Simulation summary

Formula, Symmetry, Functional, Hole Fermi surface complexity factor (HSE06), Hole mass mh along the lowest-mass direction with the HSE06 hybrid functional [m_0], Largest principal hole effective mass (HSE06) [m_0], Smallest HSE06 direct gap between the top two valence bands near the band edge [eV], Assured HSE06 complexity factor for holes, Assured DOS mass md* for holes from HSE06 [m_0]
chalcopyrite GaCuS2, I-42d, HSE06, 1.0, 0.68, 0.98, 0.06, 1.0, 0.88
CaCd2P2, P-3m1, HSE06, 1.4, 0.50, 0.59, 0.02, 1.4, 0.68
Ga2InP3, Cc, HSE06, 1.7, 0.38, 0.72, 0.02, 1.7, 0.72
ZnCu2SiTe2Se2, C2, HSE06, 1.0, 0.38, 0.85, 0.07, 1.0, 0.51
TaCu3Te4, P-43m, HSE06, 1.9, 0.46, 0.46, 0.00, 1.9, 0.70
CdP4, P21/c, HSE06, 1.2, 0.15, 0.76, 0.59, 1.2, 0.31
Al2ZnGeN4, Pmn21, HSE06, 1.9, 0.91, 6.09, 0.02, 1.9, 2.68
RhSbS, P213, HSE06, 5.9, 0.39, 0.39, 0.26, 5.9, 1.28
MgIn2N2, R-3m, HSE06, 19.5, 0.19, 3.96, 0.38, 19.5, 3.82
BeCdS2, Pna21, HSE06, 1.1, 0.68, 1.68, 0.03, 1.1, 1.08
stannite InZn2CuS4, -, HSE06, 2.7, 0.81, 0.97, 0.00, 2.7, 1.64
Cu2InAlSeS3, P1, HSE06, 1.9, 0.51, 2.34, 0.02, 1.9, 1.52
GaZn2AgSe4, I-42m, HSE06, 1.1, 0.66, 0.80, 0.00, 1.1, 0.79
chalcopyrite ZnSiP2, I-42d, HSE06, 1.1, 0.42, 0.50, 0.07, 1.1, 0.50
8H-SiC, -, HSE06, 2.3, 1.16, 1.28, 0.00, 2.3, 2.06
ordered MgTe0.75S0.25, Pmm2, HSE06, 3.5, 0.29, 17.32, 0.25, 3.5, 1.70